Computed values

With HSE06 ΔSCF on r2SCAN+rVV10 geometries, we obtain for a Si atom (bonded to H and 3 C) of intact adsorbed SiHMe3 on β-Si3N4 (0001) surface without adsorbates (adsorbed at an areal density of 0.67/nm²) (remark: not checked against measurements; the surface is metastable, as it has a lower form; at best metastable, as a reacted form is lower) a core-level Si 2p3/2 binding-energy shift (relative to Si bonded to H and 3 C in gaseous SiHMe3) of 0.97 eV.